Calculated properties

| Crystal | Case | Method | Remark | Result |
|---|---|---|---|---|
| amorphous In-Ga-Zn oxide (In:Ga:Zn = 3:2:1) | O atom (bonded to 3 In and 1 Zn; 2.48 Å from the defect) at interstitial H (charge -1; as H on metal; nearest metals Ga at 1.8 Å, In at 2.0 Å, Zn at 2.4 Å, In at 2.5 Å and Ga at 2.8 Å) | LAK on r2SCAN geometries | such values missed their lab check; a learned potential made the glass; usually not the lowest form at this charge; includes a lasting rearrangement of the glass | NQCC C_Q for ¹⁷O -2.11 MHz |
| amorphous indium gallium zinc oxide with an atomic ratio of In:Ga:Zn = 2:1:1 | O atom (bonded to 2 In and 1 Ga; 2.75 Å from the defect) at an O vacancy holding one H (charge +1; as H on metal; the missing O was bonded to 2 Ga and 1 Zn; nearest metals Ga at 1.8 Å, Zn at 1.9 Å, Ga at 2.6 Å, Ga at 2.7 Å and Ga at 3.7 Å) | HSE06 on r2SCAN geometries | such values missed their lab check; a learned potential made the glass | NQCC C_Q for ¹⁷O 5.47 MHz |
| amorphous indium gallium zinc oxide with an atomic ratio of In:Ga:Zn = 1:1:4 | O atom (bonded to 1 In and 2 Zn; 2.06 Å from the defect) at an O vacancy holding two H (charge +2; as one H on metal and a hydroxyl; the missing O was bonded to 1 Ga and 2 Zn; nearest metals Ga at 1.8 Å, Zn at 1.9 Å, Zn at 2.9 Å, Ga at 3.3 Å and Zn at 3.4 Å) | r²SCAN | such values missed their lab check; a learned potential made the glass | NQCC C_Q for ¹⁷O -3.43 MHz; electric field gradient asymmetry parameter 0.66 |
| amorphous indium gallium zinc oxide with an atomic ratio of In:Ga:Zn = 4:2:3 | O atom (bonded to 2 In and 1 Ga; to 3 In and 1 Ga without the defect; 2.46 Å from the defect) at an O vacancy (charge +2; the missing O was bonded to 4 In; nearest metals In at 2.3 Å, In at 2.3 Å, In at 2.6 Å, In at 2.6 Å and In at 3.3 Å) | LAK on r2SCAN geometries | such values missed their lab check; a learned potential made the glass; the sign means little, as η is near 1 | NQCC C_Q for ¹⁷O -3.91 MHz |
| non-crystalline InGaZnO₄ formed by cooling at 3 kelvin per picosecond | O atom (bonded to 2 In and 2 Zn; 2.92 Å from the defect) at interstitial H (charge -1; as a hydroxyl; nearest metals Zn at 2.3 Å, Ga at 2.3 Å, In at 2.5 Å, Ga at 2.8 Å and In at 2.8 Å) | HSE06 on r2SCAN geometries | such values missed their lab check; a learned potential made the glass; it may ionize in a larger cell; metals trap two of the electrons, and in HSE06 such forms are almost never as stable as charge +1 | NQCC C_Q for ¹⁷O -2.28 MHz |
| amorphous ternary oxide containing indium and gallium in a mole ratio of 3 to 1 | O atom (bonded to 3 In; to 3 In and 1 Ga without the defect; 2.56 Å from the defect) at an O vacancy holding one H (charge +1; as H on metal; the missing O was bonded to 4 In; nearest metals In at 2.0 Å, In at 2.4 Å, In at 2.5 Å, In at 2.6 Å and In at 3.2 Å) | LAK on r2SCAN geometries | such values missed their lab check; a learned potential made the glass | NQCC C_Q for ¹⁷O 3.00 MHz |
| amorphous In-Ga-Zn oxide (In:Ga:Zn = 2:1:2) | O atom (bonded to 2 In and 2 Zn; 2.70 Å from the defect) at interstitial H (charge -1; as H on metal; nearest metals Zn at 1.8 Å, In at 1.9 Å, Zn at 2.4 Å, In at 3.3 Å and Zn at 3.4 Å) | r²SCAN | such values missed their lab check; a learned potential made the glass; usually not the lowest form at this charge | NQCC C_Q for ¹⁷O -2.81 MHz; electric field gradient asymmetry parameter 0.61 |
| amorphous indium gallium zinc oxide with an atomic ratio of In:Ga:Zn = 10:1:1 | O atom (bonded to 3 In; 3.13 Å from the defect) at an O vacancy (charge 0; the missing O was bonded to 3 In; nearest metals In at 1.9 Å, In at 2.0 Å, In at 2.3 Å, In at 3.5 Å and In at 3.8 Å) | HSE06 on r2SCAN geometries | such values missed their lab check; a learned potential made the glass; it may ionize in a larger cell | NQCC C_Q for ¹⁷O 5.69 MHz |